First-principles data

| Compound | Symmetry | Case | Functional | Remark | γ_surf [J m⁻²] | lab value |
|---|---|---|---|---|---|---|
| magnesium carbide (Mg2C3) | #12 | (010) facet, 7.0 Å thick film | HSE03 | doubtful: it includes the strain energy of another functional's geometry | 0.72 | - |
| Ba4SiGe | R-3m | (11-20) surface, 11.1 Å film | rev-vdW-DF2 | doubtful: it includes the strain energy of another functional's geometry | 0.50 | - |
| B2NP | #26 | (110) facet, 12.5 Å thick film | PET-OMAD-S (machine-learned potential) | - | 0.61 | - |
| ordered W0.625Mo0.375 | #155 | (10-10) facet, 4.1 Å thick film | r²SCAN+SOC | doubtful: it includes the strain energy of another functional's geometry | 3.47 | - |
| Ni-Cu compound Ni2Cu | #141 | (001) facet, 10.5 Å thick film | HISS | doubtful: it includes the strain energy of another functional's geometry | -0.13 | - |
| CoPS | P21/c | (010) surface, 5.3 Å film | r²SCAN+rVV10 | - | 1.71 | - |
| GdTe2 | P4/nmm | (100) surface, 8.8 Å film | MACE-MPA-0 (machine-learned potential) | - | 0.48 | - |
| CdF2 | P42/mnm | (110) surface, 7.2 Å film | r²SCAN+SOC | - | 0.49 | - |
| Ca-Ag-Bi compound CaAgBi | #186 | (10-10) facet, 4.2 Å thick film | DFT-LDA | doubtful: it includes the strain energy of another functional's geometry | 0.89 | - |
| U2SbN2 | #164 | (11-20) facet, 5.7 Å thick film | GGA-PBEsol | - | 1.41 | - |
| Pd6Ge2S | P-62m | (10-10) surface, 17.9 Å film | HSE12s | doubtful: it includes the strain energy of another functional's geometry | 1.27 | - |
| alpha-Al | - | (001) facet, 8.0 Å thick film | GGA-PBEsol | - | 1.09 | Al (Fm-3m): mean surface energy = 0.98 J/m² (solid-vapor surface) |
| B2 KF | - | (110) facet, 13.5 Å thick film | GGA-PBEsol | - | 0.32 | - |
| Ti-Pd-Au compound TiPdAu | #107 | (110) facet, 9.4 Å thick film | r²SCAN+SOC | - | 1.58 | - |
| RbO2F2 | #12 | (100) facet, 13.3 Å thick film | HSEsol | doubtful: it includes the strain energy of another functional's geometry | -0.12 | - |
| cadmium mercury telluride (Cd2HgTe3) | #9 | (010) facet, 20.7 Å thick film | HSE | - | 0.18 | - |